Calculated properties

orthorhombic Ra2ThS4 [Pbam] | r2SCAN+rVV10 shifted to the HSE06 gap | static index of refraction (electronic only) 2.21 | high-frequency dielectric constant 4.90 | optical constant n at 589 nm 2.31 | Δn (long-wavelength limit) 0.047 | birefringence (λ = 589 nm) 0.059 | V_d 17
tetragonal LaAgF4 [P4/mmm] | r2SCAN shifted to the HSE06 gap | static index of refraction (electronic only) 1.59 | high-frequency dielectric constant 2.53 | optical constant n at 589 nm 1.60 | Δn (long-wavelength limit) 0.009 | birefringence (λ = 589 nm) 0.010 | V_d 71
triclinic C16H14Br2S2 [P1] | r2SCAN+rVV10 shifted to the HSE06 gap | static index of refraction (electronic only) 1.87 | high-frequency dielectric constant 3.50 | optical constant n at 589 nm 1.92 | Δn (long-wavelength limit) 0.279 | birefringence (λ = 589 nm) 0.317 | V_d 23
monoclinic Cs2LaBiSe4 [P2/m] | r2SCAN shifted to the HSE06 gap with spin–orbit coupling | static index of refraction (electronic only) 2.63 | high-frequency dielectric constant 6.91 | optical constant n at 589 nm 3.18 | Δn (long-wavelength limit) 0.226 | birefringence (λ = 589 nm) 0.567 | photon energy at which the direct absorption coefficient reaches 1 μm⁻¹ 2.11 eV
triclinic C7H15N3O6 [P1] | r2SCAN+rVV10 shifted to the HSE06 gap | static index of refraction (electronic only) 1.60 | high-frequency dielectric constant 2.55 | optical constant n at 589 nm 1.61 | Δn (long-wavelength limit) 0.133 | birefringence (λ = 589 nm) 0.141 | V_d 57
orthorhombic NaAlSeS [I212121] | r2SCAN shifted to the HSE06 gap | static index of refraction (electronic only) 2.05 | high-frequency dielectric constant 4.22 | optical constant n at 589 nm 2.13 | Δn (long-wavelength limit) 0.036 | birefringence (λ = 589 nm) 0.034 | V_d 20
rhombohedral Rb6PbCl8 [R-3] | r2SCAN+rVV10 shifted to the HSE06 gap | static index of refraction (electronic only) 1.66 | high-frequency dielectric constant 2.77 | optical constant n at 589 nm 1.69 | Δn (long-wavelength limit) 0.002 | birefringence (λ = 589 nm) 0.002 | V_d 33
BaLaIO6 [P312] | r2SCAN shifted to the HSE06 gap | static index of refraction (electronic only) 1.79 | high-frequency dielectric constant 3.21 | optical constant n at 589 nm 1.82 | Δn (long-wavelength limit) 0.077 | birefringence (λ = 589 nm) 0.082 | V_d 40
monoclinic CsAgSrCl4 [P21/m] | r2SCAN+rVV10 shifted to the HSE06 gap | static index of refraction (electronic only) 1.72 | high-frequency dielectric constant 2.96 | optical constant n at 589 nm 1.74 | Δn (long-wavelength limit) 0.044 | birefringence (λ = 589 nm) 0.047 | V_d 42
orthorhombic BeHI [Cmc21] | r2SCAN+rVV10 shifted to the HSE06 gap | static index of refraction (electronic only) 1.99 | high-frequency dielectric constant 3.95 | optical constant n at 589 nm 2.04 | Δn (long-wavelength limit) 0.251 | birefringence (λ = 589 nm) 0.278 | V_d 27
rhombohedral Rb2CoPdCl6 [R-3m] | r2SCAN+U shifted to the HSE06 gap | static index of refraction (electronic only) 2.00 | high-frequency dielectric constant 3.98 | optical constant n at 589 nm 2.13 | photon energy at which the direct absorption coefficient reaches 1 μm⁻¹ 2.86 eV | theoretical E_onset − E_g 1.19 eV | photon energy at which the direct absorption coefficient reaches 10 μm⁻¹ 3.22 eV
orthorhombic ordered Ba0.5Sr0.5Y2O4 [Pmc21] | r2SCAN shifted to the HSE06 gap | static index of refraction (electronic only) 1.93 | high-frequency dielectric constant 3.71 | optical constant n at 589 nm 1.96 | Δn (long-wavelength limit) 0.028 | birefringence (λ = 589 nm) 0.030 | V_d 43
Cs2Mo5O16 [C2/c] | r2SCAN shifted to the HSE06 gap | static index of refraction (electronic only) 2.06 | high-frequency dielectric constant 4.24 | optical constant n at 589 nm 2.12 | Δn (long-wavelength limit) 0.049 | birefringence (λ = 589 nm) 0.053 | V_d 24
monoclinic K3Y2ScSe6 [C2/m] | r2SCAN+rVV10 shifted to the HSE06 gap | static index of refraction (electronic only) 2.30 | high-frequency dielectric constant 5.30 | optical constant n at 589 nm 2.46 | Δn (long-wavelength limit) 0.132 | birefringence (λ = 589 nm) 0.188 | V_d 10
triclinic Tl2(HF2)2F [P-1] | r2SCAN shifted to the HSE06 gap | static index of refraction (electronic only) 1.71 | high-frequency dielectric constant 2.93 | optical constant n at 589 nm 1.77 | Δn (long-wavelength limit) 0.229 | birefringence (λ = 589 nm) 0.301 | V_d 16
C14H14N2O4S [P-1] | r2SCAN+rVV10 shifted to the HSE06 gap | static index of refraction (electronic only) 1.81 | high-frequency dielectric constant 3.28 | optical constant n at 589 nm 1.90 | Δn (long-wavelength limit) 0.238 | birefringence (λ = 589 nm) 0.327 | V_d 8.5
hexagonal RbSrBO3 [P63/mmc] | r2SCAN shifted to the HSE06 gap | static index of refraction (electronic only) 1.65 | high-frequency dielectric constant 2.72 | optical constant n at 589 nm 1.66 | Δn (long-wavelength limit) 0.022 | birefringence (λ = 589 nm) 0.023 | V_d 61
tetragonal CaCu2F8 [I422] | r2SCAN shifted to the HSE06 gap | static index of refraction (electronic only) 1.63 | high-frequency dielectric constant 2.66 | optical constant n at 589 nm 1.67 | Δn (long-wavelength limit) 0.133 | birefringence (λ = 589 nm) 0.149 | V_d 22
NaAg2GaF6 [P21/c] | r2SCAN shifted to the HSE06 gap | static index of refraction (electronic only) 1.56 | high-frequency dielectric constant 2.43 | optical constant n at 589 nm 1.57 | Δn (long-wavelength limit) 0.002 | birefringence (λ = 589 nm) 0.003 | V_d 62
tetragonal MgTe [P42/mnm] | r2SCAN+rVV10 shifted to the HSE06 gap | static index of refraction (electronic only) 2.23 | high-frequency dielectric constant 4.98 | optical constant n at 589 nm 2.36 | Δn (long-wavelength limit) 0.002 | birefringence (λ = 589 nm) 0.003 | V_d 13
monoclinic C16H18BrNO4 [P21] | r2SCAN+rVV10 shifted to the HSE06 gap | static index of refraction (electronic only) 1.71 | high-frequency dielectric constant 2.93 | optical constant n at 589 nm 1.75 | Δn (long-wavelength limit) 0.185 | birefringence (λ = 589 nm) 0.227 | V_d 22
monoclinic SrPbGeO5 [C2/c] | r2SCAN shifted to the HSE06 gap | static index of refraction (electronic only) 1.95 | high-frequency dielectric constant 3.81 | optical constant n at 589 nm 2.02 | Δn (long-wavelength limit) 0.057 | birefringence (λ = 589 nm) 0.058 | V_d 18
rhombohedral BiCuP2Se6 [R-3] | r2SCAN shifted to the HSE06 gap with spin–orbit coupling | static index of refraction (electronic only) 3.09 | high-frequency dielectric constant 9.57 | optical constant n at 589 nm 3.92 | Δn (long-wavelength limit) 0.522 | birefringence (λ = 589 nm) 0.956 | photon energy at which the direct absorption coefficient reaches 1 μm⁻¹ 1.95 eV
triclinic KCdGeP2 [P-1] | r2SCAN+rVV10 shifted to the HSE06 gap | static index of refraction (electronic only) 2.89 | high-frequency dielectric constant 8.38 | optical constant n at 589 nm 3.38 | Δn (long-wavelength limit) 0.294 | birefringence (λ = 589 nm) 0.502 | photon energy at which the direct absorption coefficient reaches 1 μm⁻¹ 2.00 eV
monoclinic Li2CeS3 [C2/m] | r2SCAN shifted to the HSE06 gap | static index of refraction (electronic only) 2.52 | high-frequency dielectric constant 6.35 | optical constant n at 589 nm 2.89 | Δn (long-wavelength limit) 0.115 | birefringence (λ = 589 nm) 0.179 | photon energy at which the direct absorption coefficient reaches 1 μm⁻¹ 2.45 eV
triclinic Cu(NO3)2·6H2O [P-1] | r2SCAN+rVV10 shifted to the HSE06 gap | static index of refraction (electronic only) 1.53 | high-frequency dielectric constant 2.35 | optical constant n at 589 nm 1.55 | Δn (long-wavelength limit) 0.173 | birefringence (λ = 589 nm) 0.180 | V_d 68
tetragonal SrBi3O4Cl3 [I4mm] | r2SCAN+rVV10 shifted to the HSE06 gap | static index of refraction (electronic only) 2.25 | high-frequency dielectric constant 5.06 | optical constant n at 589 nm 2.39 | Δn (long-wavelength limit) 0.081 | birefringence (λ = 589 nm) 0.021 | photon energy at which the direct absorption coefficient reaches 1 μm⁻¹ 2.22 eV
monoclinic AcGaS3 [C2/m] | r2SCAN+rVV10 shifted to the HSE06 gap | static index of refraction (electronic only) 2.40 | high-frequency dielectric constant 5.76 | optical constant n at 589 nm 2.51 | Δn (long-wavelength limit) 0.093 | birefringence (λ = 589 nm) 0.107 | V_d 17
tetragonal CeThS4 [P4/mmm] | r2SCAN shifted to the HSE06 gap | static index of refraction (electronic only) 2.93 | high-frequency dielectric constant 8.57 | optical constant n at 589 nm 4.26 | Δn (long-wavelength limit) 0.011 | birefringence (λ = 589 nm) 0.036 | photon energy at which the direct absorption coefficient reaches 1 μm⁻¹ 2.03 eV
rhombohedral AuRhSe2 [R-3m] | r2SCAN shifted to the HSE06 gap | static index of refraction (electronic only) 3.40 | high-frequency dielectric constant 11.5 | optical constant n at 589 nm 4.49 | Δn (long-wavelength limit) 0.300 | birefringence (λ = 589 nm) 0.626 | photon energy at which the direct absorption coefficient reaches 1 μm⁻¹ 1.98 eV
monoclinic SrRh2(SeO3)4 [P2/m] | r2SCAN shifted to the HSE06 gap | static index of refraction (electronic only) 2.04 | high-frequency dielectric constant 4.17 | optical constant n at 589 nm 2.10 | Δn (long-wavelength limit) 0.071 | birefringence (λ = 589 nm) 0.073 | V_d 24
InCrMo2O8 [P-3m1] | r2SCAN+U shifted to the HSE06 gap | static index of refraction (electronic only) 2.09 | high-frequency dielectric constant 4.35 | optical constant n at 589 nm 2.17 | Δn (long-wavelength limit) 0.020 | birefringence (λ = 589 nm) 0.043 | V_d 17